Computed values

formula & system & method & calculated Eg^dir [eV] & median energy of optical transitions [eV] & experimental value \\
\hline
NiAs-type barium oxide & biaxially strained by -0.8% in the (11-20) plane & GW (G0W0@PBEsol) & 3.748 & 9.096 & unstrained BaO (NaCl type, Fm-3m): smallest direct gap = 3.98 eV (single crystal, 2 K, direct gap at X point) \\